First-principles data

- cesium platinum neptunium oxide Cs2PtNpO6 (I4/mmm, #139): r²SCAN formation energy per atom -2.00 eV atom⁻¹
- CuCr2O7·2H2O (P21/c): r2SCAN+U+rVV10 formation energy per atom -1.29 eV atom⁻¹
- C7H8AgN3O4 (P-1): r2SCAN+rVV10 formation energy per atom -0.14 eV atom⁻¹
- Rb2PbCl2F4 (I4/mmm, #139): r2SCAN+rVV10 formation energy per atom -2.30 eV atom⁻¹